With HSE06, we obtain for NaNi2BeAs (P4/nmm) a theoretical band gap Eg of 0.00 eV.
With PBE, we obtain for Cs2MnI6 (Fm-3m) a theoretical band gap Eg of 0.36 eV.